Calculated properties

## Rh7Mg3P4 in #12
r2SCAN meta-GGA results
elastic tensor component C44: 53.7 GPa
elastic tensor component C55: 72.1 GPa
elastic tensor component C66: 73.3 GPa
elastic tensor component C15: 1.0 GPa
elastic tensor component C25: 1.6 GPa
elastic tensor component C35: 12.5 GPa

## Zn2Pt2ZrSr in #164
r2SCAN meta-GGA results
Drude plasma frequency: 4.59 eV
Fermi velocity v_F (rms): 5.18 ×10⁵ m/s
ρ·λ: 13.4 ×10⁻¹⁶ Ω m²
lowest Drude plasma frequency: 2.43 eV
ħω_p (max): 5.35 eV
resistivity × MFP along the best axis: 10.3 ×10⁻¹⁶ Ω m²

## SrCuHg2F8 in P-1
r2SCAN+U results
energy above the hull (EAH): 40 meV per atom
ρ: 6.81 g/cm³
energy of formation including the spin-orbit interaction: -2.304 eV atom⁻¹

## Zn5Zr4Ca in #123
r2SCAN meta-GGA results
Ca-3d N(E_F) per eV per Ca atom: 0.33
Zr-4d N(E_F) per eV per Zr atom: 0.39
Zn-3d N(E_F) per eV per Zn atom: 0.006

## PaCuLiTe3 in #63
r2SCAN+rVV10 results
electron band mass: 7.10 m₀

## NaTi2O6As in #15
HSE06 hybrid DFT results
theoretical E_g^dir: 4.40 eV
theoretical electronic band gap E_g with SOC included: 4.26 eV

## ZrNiAs in Pnma
r2SCAN meta-GGA results
mean ε2 over 800–2500 nm (interband only, no Drude term): 27

## Al4Pd3Fe in #123
r2SCAN meta-GGA results
remark: With all its spins parallel, the crystal lies 100 meV per spin above this order in r2SCAN, which is far less than in the model. So its spins don't follow the model, and none of these values can be relied on
mean-field transition temperature T_MF: 777 K
paramagnetic Curie temperature θ_p: -1130 K

## C16H20CoN14S2 in #2
r2SCAN+rVV10 results
theoretical VBM–CBM gap: 1.53 eV

## Mg15Sb in #187
r2SCAN meta-GGA results
nearest-neighbour spacing d(Mg–Mg): 3.15 Å
minimum magnesium–antimony bond distance d_min: 3.18 Å

## CdPt2LiH in #123
r2SCAN meta-GGA results
minimum platinum–hydrogen bond distance d_min: 1.99 Å
minimum lithium–hydrogen bond distance d_min: 2.02 Å
minimum lithium–cadmium bond distance d_min: 2.81 Å

## Hf4C2O in C2/m
r2SCAN meta-GGA results
imaginary dielectric function ε_2 (interband only) at 3 eV: 11
imaginary dielectric function ε_2 (interband only) at 5 eV: 9.4